Computed values

orthorhombic In2ScZr (Cmmm) / DFT-r2SCAN / ΔEf -0.48 eV atom⁻¹
NiF3 (P2/m) / r2SCAN+U+rVV10 / ΔEf -1.64 eV atom⁻¹
monoclinic Au2CoLa8 (C2/m) / DFT-r2SCAN / μ_Co 0.12 μB
monoclinic FeNb3Se10 (Pm) / r2SCAN+rVV10 / mean Bader charge on iron atoms 0.78 e / mean Bader charge on niobium atoms 1.63 e / mean Bader charge on selenium atoms -0.57 e
monoclinic CaGa3Mg9 (C2/m) / DFT-r2SCAN / mean Bader charge on calcium atoms 1.30 e / mean Bader charge on magnesium atoms 1.00 e / mean Bader charge on gallium atoms -3.22 e
tetragonal AlNi2Pt6 (P4_2/mnm) / DFT-r2SCAN / Ni 3d projected DOS at the Fermi level (states/eV per Ni atom) 0.97 / Pt 5d projected DOS at the Fermi level (states/eV per Pt atom) 0.53 / Al 3p projected DOS at the Fermi level (states/eV per Al atom) 0.099
orthorhombic CeS4Sr2 (Pbam) / r2SCAN+rVV10 / Ce 5d PDOS per atom integrated over occupied states 2.1 / Ce 4f PDOS per atom integrated over occupied states 1.0 / DOS-weighted average of E − E_VBM over occupied Ce 4f states -0.55 eV / S 3p PDOS per atom integrated over occupied states 5.0 / DOS-weighted average of E − E_VBM over occupied S 3p states -1.30 eV
triclinic C16H20Cl2FeMnN6O2 (P-1) / r2SCAN+rVV10 / mean Bader charge on chlorine atoms -0.76 e
hexagonal AlB4Nb (P6/mmm) / DFT-r2SCAN / mean atoms-in-molecules (AIM) basin volume for Nb 11.9 Å3 / mean atoms-in-molecules (AIM) basin volume for Al 4.2 Å3 / mean atoms-in-molecules (AIM) basin volume for B 9.3 Å3
Rb2U3NpO12 (C2/m) / r2SCAN+U / fully spin-polarised energy range at the top of the valence band 0.29 eV / opposite-spin conduction band edge above the CBM 0.01 eV
orthorhombic CuPaSe3Tl (Cmcm) / r2SCAN+rVV10 / Pa 5f PDOS per atom integrated over occupied states 1.9 / DOS-weighted average of E − E_VBM over occupied Pa 5f states -1.02 eV / Se 4p PDOS per atom integrated over occupied states 4.5 / DOS-weighted average of E − E_VBM over occupied Se 4p states -3.54 eV
MgAgIn (I4mm) / DFT-r2SCAN / ΔEf -0.12 eV atom⁻¹
La2In3 (Fdd2) / DFT-r2SCAN / principal component of the electric field gradient at the lanthanum site 2.84 ×10²¹ V/m² / asymmetry parameter η of the La EFG tensor 0.32 / La quadrupolar coupling magnitude 14.1 MHz / highest ν_NQR(La) 3.00 MHz
trigonal Ga2LaRu2Y (P-3m1) / DFT-r2SCAN / La 5d projected DOS at the Fermi level (states/eV per La atom) 0.54 / La 4f projected DOS at the Fermi level (states/eV per La atom) 0.072 / Y 4d projected DOS at the Fermi level (states/eV per Y atom) 0.47 / Ru 4d projected DOS at the Fermi level (states/eV per Ru atom) 0.62 / Ga 4s projected DOS at the Fermi level (states/eV per Ga atom) 0.040 / Ga 4p projected DOS at the Fermi level (states/eV per Ga atom) 0.49
tetragonal Au5Mg4Y (P4/mmm) / DFT-r2SCAN / N(EF) 0.36 per eV per atom
Ba2Ag3AlSn4 (P-4m2) / DFT-r2SCAN / color coordinate L* 75 / CIELAB a* -2 / CIELAB b* -3 / CIELAB chroma C* 4